## tetragonal cuprous sulfide, uniaxial strain ε = +0.5% along [110]
PBE0 results
calculated VBM–CBM gap: 2.41 eV
lab value: unstrained Cu2S (chalcocite, orthorhombic): band gap = 1.2 eV (direct)

## Mo2S3Se (space group Pm, monoclinic)
PET-MAD-S 1.6 (machine-learned potential) results
remark: doubtful: it includes the strain energy of another functional's geometry
formation enthalpy: -0.92 eV per atom

## Pt2Si3 (space group P63/mmc, hexagonal)
MACE-MPA-0 (machine-learned potential) results
atomic volume: 16.0 Å3/atom

## InGa5N6 (space group Cm)
GGA-PBEsol results
calculated VBM–CBM gap: 1.25 eV